NOIF4 in I4cm, at 3 GPa
functional: PET-OMAD-S+D3(BJ) (machine-learned potential)
lowest ω_opt(Γ) (< 0 if imaginary): 71.58 cm-1

AlIr₂Nb in Fm3̄m, #225
functional: PBEsol
E_form: -0.51 eV/atom

Hf2GeTiO8 in Cmmm
functional: PBEsol
volume: 11.1 Å^3/atom

Ag₂KSb in Fm3̄m, #225
functional: AM05
volume: 22.8 Å^3/atom